Computed values

With r2SCAN+rVV10, we obtain for HfO2 in the tetragonal P42/nmc structure with Be replacing 9.38% of the cations, charge-balanced by vacancies on 4.69% of the O sites (relaxed lattice parameters and positions (zero stress), one Hf29Be3O61 SQS, no configurational averaging) (remark: not checked against measurements; the tetragonal cell is distorted, and is tetragonal only on average) a bulk modulus (Voigt–Reuss–Hill average) of 190 GPa and a Hill shear modulus, GH of 63 GPa.
With PW6B95-D3(BJ)//ωB97X-D3(BJ), we obtain for the product complex of the gas-phase ligand exchange Ir(EtCp)(cod) + Al(CH3)3 → Ir(CH3)(cod) + Al(EtCp)(CH3)2 (singlet; cod: 1,5-cyclooctadiene) (remark: not checked against measurements) an enthalpy relative to the separated reactants at 298 K of 7.1 kJ mol⁻¹.